Within HISS, a neutral Te vacancy ($\mathrm{V_{Te}}$) in a sheet of indium telluride InTe (calculated in a cell of 36 atoms) is found to have a calculated widest DOS gap near the Fermi level E$_F$ of 1.131 eV and a calculated HOMO-LUMO gap of 1.131 eV.
Te incorporated on the Ga sublattice ($\mathrm{Te_{Ga}}$) in InGaO$_3$ II (25% Te substitution) was studied in DFT-HSE06, where its calculated widest DOS gap near the Fermi level E$_F$ equals 1.572 eV and its calculated HOMO-LUMO gap equals 0.000 eV. Experiment gives undoped InGaO3 (β-Ga2O3 type, C2/m) a band gap of 3.3 eV (approximate).
The neutral Cl self-interstitial ($\mathrm{Cl_{i}}$) in LaSeCl (space group Pnma) (calculated in a cell of 24 atoms) was studied in DFT-HSE06, where its calculated widest DOS gap near the Fermi level E$_F$ equals 2.171 eV and its calculated HOMO-LUMO gap equals 0.000 eV.
Within DFT-HSE06, Ag incorporated on the Zn sublattice ($\mathrm{Ag_{Zn}}$) (site 3 of 3) in Cd$_3$Zn$_3$S$_4$Te$_2$ (space group P3m1) (1 out of 12) (remark: doubtful) is found to have a calculated widest DOS gap near the Fermi level E$_F$ of 0.900 eV.
tilasite (CaMgAsO$_4$F) was studied in r²SCAN+rVV10, where its calculated widest DOS gap near the Fermi level E$_F$ equals 5.083 eV and its calculated HOMO-LUMO gap equals 5.083 eV.
Si substituting for C (site 2 of 2) in BaCaC2O6 (space group P21/m) (1 in 8) was studied in DFT-HSE06, where its calculated widest DOS gap near the Fermi level E$_F$ equals 6.485 eV and its calculated HOMO-LUMO gap equals 6.485 eV.
Within DFT-HSE06, In$_2$AsBi (space group I$\bar{4}$2d) (remark: doubtful) is found to have a calculated widest DOS gap near the Fermi level E$_F$ of 0.343 eV and a calculated HOMO-LUMO gap of 0.343 eV.
Neutral H in an interstitial position ($\mathrm{H_{i}}$) in scandium gallium aluminum nitride ScGaAlN$_3$ (space group Cmc2$_1$) (calculated in a cell of 24 atoms) was studied in DFT-HSE06, where its calculated widest DOS gap near the Fermi level E$_F$ equals 3.407 eV and its calculated HOMO-LUMO gap equals 0.000 eV.
beta-LiFePO$_4$ was studied in HISS (remark: doubtful), where its calculated widest DOS gap near the Fermi level E$_F$ equals 4.941 eV.
Within N12, a neutral Al vacancy in KAlC2O6 (space group R-3) (40-atom cell) is found to have a calculated widest DOS gap near the Fermi level E$_F$ of 4.878 eV and a calculated HOMO-LUMO gap of 0.000 eV.
N incorporated on the S sublattice ($\mathrm{N_{S}}$) (site 2 of 2) in ordered AlSCl$_{0.5}$Br$_{0.5}$ (space group Cm) (1 out of 12) was studied in DD-r²SCANH (remark: doubtful), where its calculated widest DOS gap near the Fermi level E$_F$ equals 3.082 eV.
In incorporated on the Hg sublattice ($\mathrm{In_{Hg}}$) (site 2 of 2) in ordered Cd$_{0.125}$Hg$_{0.375}$Zn$_{0.5}$Te (space group Pmm2) (1 out of 6) was studied in DFT-HSE06, where its calculated widest DOS gap near the Fermi level E$_F$ equals 0.865 eV and its calculated HOMO-LUMO gap equals 0.000 eV.
Within DFT-HSE06, Ge incorporated on the Sb sublattice ($\mathrm{Ge_{Sb}}$) (site 2 of 2) in ordered Rb$_{1.5}$K$_{0.5}$AgSb (space group Pm) (1 out of 8) (remark: doubtful) is found to have a calculated widest DOS gap near the Fermi level E$_F$ of 0.883 eV.
Within PBE0-1/3, a neutral Li interstitial in Li6PO5Br (space group F-43m) (52-atom cell) (remark: doubtful: the moment doesn't fit the electron count, so bands are partly filled on this k-mesh) is found to have a calculated widest DOS gap near the Fermi level E$_F$ of 6.817 eV, a calculated HOMO-LUMO gap of 0.000 eV, a total spin moment m$_s$ of the cell of 0.750 μB and a largest atomic spin magnetic moment of 0.007 μB.
Within DFT-HSE06, NaAg$_2$SbBr$_6$ (space group R3) is found to have a calculated widest DOS gap near the Fermi level E$_F$ of 3.374 eV and a calculated HOMO-LUMO gap of 3.374 eV.
Within DD-RSH-CAM, Ru incorporated on the Al sublattice ($\mathrm{Ru_{Al}}$) in cubic double perovskite Sr$_2$AlNbO$_6$ (1 out of 4) (remark: doubtful) is found to have a calculated widest DOS gap near the Fermi level E$_F$ of 2.983 eV.
Within HISS, a neutral Al vacancy ($\mathrm{V_{Al}}$) (site 6 of 6) in ordered Ga$_{0.25}$Al$_{0.75}$As (space group P3m1) (calculated in a cell of 64 atoms) (remark: doubtful: the moment doesn't fit the electron count, so bands are partly filled on this k-mesh) is found to have a calculated widest DOS gap near the Fermi level E$_F$ of 1.087 eV, a calculated HOMO-LUMO gap of 0.000 eV, a total spin moment m$_s$ of the cell of 1.5 μB and a largest atomic spin magnetic moment of 0.367 μB. Experiment gives undoped Ga0.25Al0.75As (alloy, F-43m) a band gap of 2.0 eV (300 K, indirect, Schottky barrier photoresponse).
As incorporated on the Se sublattice ($\mathrm{As_{Se}}$) (site 3 of 5) in ordered Hf$_{0.4}$Zr$_{0.6}$Se$_2$ (space group P$\bar{1}$) (1 out of 20) was studied in r²SCAN+D3(BJ), where its calculated widest DOS gap near the Fermi level E$_F$ equals 0.448 eV and its calculated HOMO-LUMO gap equals 0.000 eV.
N substituting for O (site 3 of 3) in NaCr3O8 (space group C2/m) (1 in 24) was studied in r²SCAN+rVV10, where its calculated widest DOS gap near the Fermi level E$_F$ equals 0.491 eV and its calculated HOMO-LUMO gap equals 0.491 eV.
Within TASK, Mo incorporated on the W sublattice ($\mathrm{Mo_{W}}$) (site 1 of 4) in ordered WS$_{0.25}$Te$_{1.75}$ (space group P1) (1 out of 8) is found to have a calculated widest DOS gap near the Fermi level E$_F$ of 0.810 eV and a calculated HOMO-LUMO gap of 0.810 eV.
Within DFT-HSE06, a neutral Ga-on-Sb antisite (next to 1 Al and 3 Ga) in Ga5Al3As6Sb2 (space group Pm) (32-atom cell) is found to have a calculated widest DOS gap near the Fermi level E$_F$ of 0.582 eV and a calculated HOMO-LUMO gap of 0.000 eV.
Within DFT-r2SCAN, Al$_5$NP$_4$ (space group I$\bar{4}$) is found to have a calculated widest DOS gap near the Fermi level E$_F$ of 1.840 eV and a calculated HOMO-LUMO gap of 1.840 eV.
A neutral Zn-on-Hg antisite defect ($\mathrm{Zn_{Hg}}$) in ordered Hg$_{0.25}$Zn$_{0.75}$S$_{0.25}$Te$_{0.75}$ (space group Amm2) (calculated in a cell of 32 atoms) was studied in evGW0@r²SCAN, where its calculated widest DOS gap near the Fermi level E$_F$ equals 1.036 eV and its calculated HOMO-LUMO gap equals 1.036 eV.
Within DFT-HSE06, Pb incorporated on the Te sublattice ($\mathrm{Pb_{Te}}$) (site 3 of 3) in α-As$_2$Te$_3$ (1 out of 18) is found to have a calculated widest DOS gap near the Fermi level E$_F$ of 0.658 eV and a calculated HOMO-LUMO gap of 0.658 eV. In experiments on undoped As2Te3 (monoclinic, C2/m), the band gap is 1.0 eV (0 K).
Ba2GaSnP (space group P-1) was studied in B1WC (remark: doubtful), where its calculated widest DOS gap near the Fermi level E$_F$ equals 0.428 eV and its calculated HOMO-LUMO gap equals 0.428 eV.
Within DFT-HSE06, Zn substituting for In in InAl3PAs3 (space group Pmm2) (1 in 4) (remark: doubtful: the moment doesn't fit the electron count, so bands are partly filled on this k-mesh) is found to have a calculated widest DOS gap near the Fermi level E$_F$ of 1.542 eV, a calculated HOMO-LUMO gap of 0.000 eV, a total spin moment m$_s$ of the cell of 0.742 μB and a largest atomic spin magnetic moment of 0.109 μB.
A neutral Pb-on-S antisite defect ($\mathrm{Pb_{S}}$) in MgPbSSe (space group P2/m) (calculated in a cell of 32 atoms) was studied in B1WC (remark: doubtful: the moment doesn't fit the electron count, so bands are partly filled on this k-mesh), where its calculated widest DOS gap near the Fermi level E$_F$ equals 0.446 eV, its calculated HOMO-LUMO gap equals 0.000 eV, its total spin moment m$_s$ of the cell equals 1 μB and its largest atomic spin magnetic moment equals 0.268 μB.
Cl incorporated on the S sublattice ($\mathrm{Cl_{S}}$) (site 3 of 5) in Zr$_2$Sn$_3$S$_5$Se$_5$ (space group P3m1) (1 out of 15) was studied in HSE06+D3(BJ) (remark: doubtful), where its calculated widest DOS gap near the Fermi level E$_F$ equals 0.759 eV, its total spin moment m$_s$ of the cell equals 0.500 μB and its largest atomic spin magnetic moment equals 0.099 μB.
Within DFT-HSE06, Pb incorporated on the Ga sublattice ($\mathrm{Pb_{Ga}}$) in ordered AgGaS$_{1.5}$Te$_{0.5}$ (space group C2) (1 out of 8) is found to have a calculated widest DOS gap near the Fermi level E$_F$ of 0.896 eV, a calculated HOMO-LUMO gap of 0.435 eV, a total spin moment m$_s$ of the cell of 0.999 μB and a largest atomic spin magnetic moment of 0.146 μB.
Au incorporated on the Hg sublattice ($\mathrm{Au_{Hg}}$) in ordered Cd$_{0.75}$Hg$_{0.25}$S$_{0.75}$Se$_{0.25}$ (space group Cm) (1 out of 4) was studied in DFT-HSE06 (remark: doubtful: a missing or small moment may come from starting with too little spin, or none), where its calculated widest DOS gap near the Fermi level E$_F$ equals 1.087 eV, its total spin moment m$_s$ of the cell equals 0.000 μB and its largest atomic spin magnetic moment equals 0.000 μB.
A neutral Se-on-Te antisite defect ($\mathrm{Se_{Te}}$) (site 1 of 2) in ordered ZnS$_{0.375}$Se$_{0.375}$Te$_{0.25}$ (space group P3m1) (calculated in a cell of 48 atoms) was studied in r²SCAN+D3(BJ), where its calculated widest DOS gap near the Fermi level E$_F$ equals 0.831 eV and its calculated HOMO-LUMO gap equals 0.831 eV.
Within revM06, orthorhombic ZnGeN$_2$ is found to have a calculated widest DOS gap near the Fermi level E$_F$ of 5.332 eV and a calculated HOMO-LUMO gap of 5.332 eV. In the lab, it shows a band gap of 3.4 eV (photoluminescence).